Calculated properties

## Mg<sub>2</sub>ScSbO<sub>6</sub> [R3], neutral vacancy on the O sublattice (site 2 of 2), 40-atom cell, from the pure elements
SevenNet-0 (machine-learned potential) results
formation energy: 5.03 eV

## FeCo<sub>5</sub>Ni<sub>12</sub> [Cmmm]
r2SCAN results
formation energy per atom: -0.04 eV per atom

## chalcopyrite MgSiAs<sub>2</sub>, Mn incorporated on the Si sublattice, 1 in 8
r²SCAN+rVV10 results
substitutional energy: 1.01 eV

## Ta<sub>4</sub>Cr<sub>7</sub>Mo [P2/m], far pair
r2SCAN results
electronic density of states near the Fermi level (within about 0.4 eV): 0.956 states/eV per atom
E<sub>int</sub> of the pair (< 0 for attraction): -0.007 eV

## NiCu<sub>3</sub>Al<sub>3</sub>(11-20) surface [R3m], 4.0 Å film
HSEsol results
remark: doubtful: it includes the strain energy of another functional's geometry
surface energy γ: 1.69 J/m²

## MgGa<sub>2</sub>Al<sub>2</sub>(100) surface [I4/mmm], 4.1 Å film
HSE06 results
remark: doubtful: it includes the strain energy of another functional's geometry
surface energy γ: 0.82 J/m²

## CaCuPtO<sub>4</sub> [Imma], Ag incorporated on the Cu sublattice, 1 in 4
PBEsol+SOC results
remark: doubtful: the moment doesn't fit the electron count, so bands are partly filled on this k-mesh
net spin magnetic moment per cell: 2.642 μB
largest on-site spin moment: 0.483 μB
largest absolute orbital contribution to an atom's magnetic moment: 0.030 μB

## Ti2Co2Cu [P4/mbm], (100) surface, 10.0 Å film
vdW-DF-cx results
remark: doubtful: it includes the strain energy of another functional's geometry
surface energy γ: 2.77 J/m²